According to r2SCAN, Ti$_{3}$W$_{2}$C$_{4}$N (space group P6$_{3}$mc) has a volume per atom of 10.0 Å³ per atom.
At the r2SCAN level, Li$_{3}$IrH$_{6}$ (space group Im-3m) shows a volume per atom of 13.7 Å³ per atom.